HInO2 [No. 31], (100) slab, film thickness 8.2 Å | revPBE (remark: doubtful: it includes the strain energy of another functional's geometry) | surface energy: 1.09 J/m2
NiPtSi2 [No. 31], (100) slab, film thickness 7.0 Å | PBEsol | surface energy: 1.87 J/m2
Hf2SSeTe2 [No. 156], N dopant on a S site, substitution level 1/4 | PET-OMat-S (machine-learned potential) (remark: doubtful: it includes the strain energy of another functional's geometry) | substitution energy: 0.48 eV
Al2As5Ga2In [No. 160], (11-20) slab, film thickness 8.1 Å | PBEsol | ionization energy: 5.12 eV